Computed values

RPBE ΔSCF on r²SCAN+rVV10 geometries gives a surface Co atom (bonded to 9 Co, and to 2 C of the adsorbate; 0.1 Å above the adsorbate-free surface's top heavy atom; one of 2 alike) beside reacted PhSH (split into C6H5S (on Co) and H (on Co)) on clean (0001) surface of cobalt (coverage 1.19 per nm²) (remark: its lab check passed, but had no case like this; other products may be lower; about the mean of a spin-split line) a XPS chemical shift of Co 2p3/2 from the substrate component of -0.11 eV.

r²SCAN ΔSCF on r²SCAN+rVV10 geometries predicts that a surface Co atom (bonded to 7 Si, and to S of the adsorbate; 0.3 Å below the adsorbate-free surface's top heavy atom) beside intact adsorbed BuSH on bare CoSi2(111), ending in a Si-Co-Si trilayer (coverage 0.91 per nm²) (remark: its lab check passed, but had no case like this) has a XPS chemical shift of Co 2p3/2 from the substrate component of -0.15 eV, an initial-state part of BE(Co 2p3/2) − BE(substrate Co 2p3/2) of 0.04 eV and a relaxation contribution to the Co 2p3/2 chemical shift with respect to the substrate peak of -0.19 eV.